Calculated properties

AgPd$_5$Ca$_6$ [Cmmm, #65], neutral Ca antisite on the Pd site ($\mathrm{Ca_{Pd}}$) (site 3 of 3), periodic cell with 36 atoms
functional: GAM
density of states N(E) averaged over approximately E$_F$ ± 0.4 eV: 0.430 states/eV per atom

In$_2$Au [I4/mcm, #140]
functional: WC
remark: doubtful
density of states N(E) averaged over approximately E$_F$ ± 0.4 eV: 0.330 states/eV per atom

ZrIrCuAl [F-43m]
functional: OFR2
density of states N(E) averaged over approximately E$_F$ ± 0.4 eV: 0.604 states/eV per atom

AlIn$_3$Pd$_4$ [R3, #146], neutral Pd antisite on the Al site ($\mathrm{Pd_{Al}}$), periodic cell with 32 atoms
functional: hybrid DFT (HSE06)
density of states N(E) averaged over approximately E$_F$ ± 0.4 eV: 0.324 states/eV per atom

Al$_4$Pt$_2$Co [C2/m, #12]
functional: optPBE-vdW
density of states N(E) averaged over approximately E$_F$ ± 0.4 eV: 0.245 states/eV per atom

Ni$_{16}$Rh$_3$IrW$_4$ [P$\bar{4}$3m, #215]
functional: DFT (r2SCAN)
density of states N(E) averaged over approximately E$_F$ ± 0.4 eV: 0.996 states/eV per atom
mixing energy relative to WRhNi$_4$ and WIrNi$_4$ in the F$\bar{4}$3m structure: 0.394 meV/atom

SnAuZr$_6$ [Pm$\bar{3}$, #200], Bi substituting for Sn ($\mathrm{Bi_{Sn}}$), site fraction 1/4
functional: HSE12
density of states N(E) averaged over approximately E$_F$ ± 0.4 eV: 0.522 states/eV per atom

Ni$_2$SrSi [Pmmn, #59]
functional: WC
density of states N(E) averaged over approximately E$_F$ ± 0.4 eV: 0.480 states/eV per atom